DFT results

compound; space group; case; method; remark; result
YbZnGaH; P4/nmm; -; PBE; -; "density 8.23 g/cm³; energy above competing phases 48 meV/atom; cohesive energy 2.33 eV/atom; states at Fermi level 0.53 per eV per atom"
Li2BeH4; No. 33; -; PBEsol; -; "least principal strain coefficient in a field along the polar axis -13.6 pC/N; largest coupling of a shear thickness vibration 21.7 %; largest transverse coefficient e31,f of a clamped film 0.64 C/m²; largest harvesting figure e31,f²/ε 4.5 GPa"
LiCu9Zn7Al2; R3m; -; PBEsol; -; formation energy -0.1 eV/atom
Mg4ZnO5; I4/mmm; -; a calculation of effective masses (r2SCAN on HSE06's structure, without spin-orbit coupling); or more; hole mass in the heaviest direction 50 mₑ
Li4OBr2; P-6; -; r2SCAN+rVV10; -; magnetic moment 0.0 μB/atom
Hg2Br; C2/m; -; HSE06; -; computed least direct gap 1.03 eV
Be2SbN3; No. 36; -; HSE06; -; magnetic moment 0.0 μB/atom
AgPt(CN)3; Cc; -; r2SCAN; -; formation energy 0.3 eV/atom
Bi2S2IBr; P21/m; -; HSE06+D3; -; formation energy -0.5 eV/atom
clinopyroxene CaZnGe2O6; -; -; r2SCAN; -; electron effective mass 0.37 m_e
RhSi3SbAs2; No. 8; -; r2SCAN+rVV10; -; formation energy -0.3 eV/atom
Cr2GeSe4; No. 12; -; r2SCAN+rVV10; -; volume 21 Å³/atom
Rb3OCl; No. 167; -; HSE06; -; computed band gap 1.8 eV
BiTaBrF7; No. 1; -; r2SCAN; -; formation energy -2.9 eV/atom
Li2TaSbO6; P2/c; -; HSE06; -; computed band gap 5.1 eV
SnTaN3; Cc; temperature: 300, grain: 50; r2SCAN; -; "share of the heat-carrying phonons' scattering that is by four-phonon collisions at 300 K by the Boltzmann equation in r2SCAN 11 %; free path beyond which half of the heat is carried at 300 K by the Boltzmann equation in r2SCAN 75.6 nm; share of the lattice thermal conductivity in r2SCAN at 300 K that is left in grains of 50 nm 43 %"
Na2BrCl5; C2/m; -; r2SCAN+rVV10; -; volume 27 Å³/atom
BaCuTe2; No. 129; -; r2SCAN+rVV10; -; magnetic moment 0.0 μB/atom
CdBrF; R-3m; -; the Bethe-Salpeter equation (on r2SCAN's bands); -; "binding energy of the lowest singlet exciton by the Bethe-Salpeter equation 0.367 eV; height of the first bright exciton above the lowest singlet 0.000 meV"
CuAu2TaSe4; P-42m; -; PBE; -; magnetic moment 0.0 μB/atom
KScS2; R-3m; -; r2SCAN; -; density 2.67 g/cm³
Ta2H; No. 8; -; r2SCAN with spin-orbit coupling; -; mean spin splitting at the Fermi level in r2SCAN 35 meV
NbSeS2; No. 2; -; r2SCAN+rVV10; -; formation energy -0.9 eV/atom
wurtzite-stannite Cu2CdSiSe4; -; -; HSE06; -; computed band gap 1.6 eV